Simulation summary

Calculations on KZr2(AsO4)3 (R-3c) with DFT-r2SCAN yield a phonon cutoff frequency of 1020 cm-1, a frequency of the highest longitudinal optical (LO) mode at the Γ point of 1020 cm-1, a phonon band centre of 385 cm-1, a Θ$_{D}$ from the first moment of the phonon DOS of 738 K, a maximum phonon gap width Δω$_{max}$ of 316 cm-1 and a zero-point energy of 71.6 meV per atom.